Calculated properties

r2SCAN run on RuNiSi₂ (P2₁) finished: theoretical band-gap energy = 0.00 eV